V4CrMn [P4/mmm], (110) surface, 6.1 Å film; HSE12s; work function: 4.85 eV